Computed values

- KSb3O5 [P21/c], 121Sb Mössbauer spectrum: r²SCAN mean IS (vs. InSb) -2.64 mm/s
- CsPrCdTe3 [Cmcm]: r2SCAN+rVV10 main component Vzz of the EFG tensor at Cs 1.79 ×10²¹ V/m², Cs quadrupolar asymmetry parameter ηQ 0.37, Cs quadrupolar coupling magnitude 0.148 MHz, max. NQR freq. (Cs) 0.031 MHz, main component Vzz of the EFG tensor at Cd -5.40 ×10²¹ V/m², Cd quadrupolar asymmetry parameter ηQ 0.35
- FeZnGe4 [I4/mcm]: r²SCAN N_3d(EF) of Fe in states/(eV·Fe atom) 0.47, N_3d(EF) of Zn in states/(eV·Zn atom) 0.005, N_4s(EF) of Ge in states/(eV·Ge atom) 0.052, N_4p(EF) of Ge in states/(eV·Ge atom) 0.099
- KCaAsS4 [P21/m]: r2SCAN+rVV10 dNN(As–S) 2.15 Å, dNN(Ca–S) 2.86 Å, dNN(K–S) 3.20 Å
- Sc5Zr5Sn6 [Amm2]: r²SCAN number of electrons in occupied 5p states per Sn atom 3.2, Sn 5p-band center vs. EF (occupied states) -2.65 eV
- YZrB4 [P6/mmm]: r²SCAN reflectivity (450 nm) 44 %, reflectivity (550 nm) 43 %, reflectivity (633 nm) 39 %, reflectivity (650 nm) 38 %
- Cs2Li2PbBr6 [C2/m]: r2SCAN+rVV10 average Bader volume of Cs 41.5 Å^3, average Bader volume of Li 4.1 Å^3, average Bader volume of Pb 25.1 Å^3, average Bader volume of Br 45.9 Å^3
- Na2CdPuS4 [P2/m]: HSE calculated energy gap 1.58 eV